Computed values

pyrite-type platinum diphosphide, electrons
functional: HSE06+SOC
Seebeck coefficient S at T = 600 K and doping concentration 1e+18 cm⁻³: -682 uV/K
Seebeck coefficient S at T = 600 K and doping concentration 1e+19 cm⁻³: -486 uV/K
Seebeck coefficient S at T = 600 K and doping concentration 1e+20 cm⁻³: -304 uV/K
Seebeck coefficient S at T = 600 K and doping concentration 1e+21 cm⁻³: -161 uV/K

monoclinic SnTiO4 (Cm)
functional: DFT (r2SCAN)
RI for light linearly polarised in the direction θ = 46° (from z), φ = 180° (from x): 2.163
n (E ∥ b): 2.251
RI for light linearly polarised in the direction θ = 44° (from z), φ = 0° (from x): 2.376

Ga4SnO7 (Pmn21), electrons
functional: HSE06+SOC
Seebeck coefficient S at T = 900 K and doping concentration 1e+18 cm⁻³: -605 uV/K
Seebeck coefficient S at T = 900 K and doping concentration 1e+19 cm⁻³: -408 uV/K
Seebeck coefficient S at T = 900 K and doping concentration 1e+20 cm⁻³: -218 uV/K
Seebeck coefficient S at T = 900 K and doping concentration 1e+21 cm⁻³: -80 uV/K

rhombohedral SmCsS2 (R-3m), at 300 K
functional: r2SCAN+rVV10
cubic anharmonic force as a percentage of the harmonic force at classical thermal displacements: 21
percentage of the inverse lifetime of heat-carrying phonons due to four-phonon collisions: 12
percentage of κ_lat carried by phonon coherences: 2

rhombohedral Ga2SrP2 (R-3m)
functional: DFT (r2SCAN)
remark: without LO-TO splitting
top zone-centre optical mode: 318 cm-1

La3CuSnSe7 (P63)
functional: r2SCAN+rVV10
La c-axis RMS displacement at 298 K: 0.104 Å
u_rms,⊥c(La, 298 K): 0.092 Å
Cu c-axis RMS displacement at 298 K: 0.178 Å
u_rms,⊥c(Cu, 298 K): 0.102 Å
Sn c-axis RMS displacement at 298 K: 0.085 Å
u_rms,⊥c(Sn, 298 K): 0.105 Å

orthorhombic SnCu2Te3 (Imm2), Sn 3d core level, reference: white tin, in space group 141
functional: DFT (r2SCAN)
core-electron binding energy (CEBE) measured from the Fermi level: 486.06 eV
chemical shift of the core level: 1.16 eV
initial-state contribution to the core-level shift: 0.99 eV
final-state part of the XPS binding energy shift: 0.17 eV

cubic HfSb (P2_13)
functional: DFT (r2SCAN)
rms atomic displacement of hafnium per Cartesian direction at 0 K: 0.030 Å
rms atomic displacement of antimony per Cartesian direction at 0 K: 0.034 Å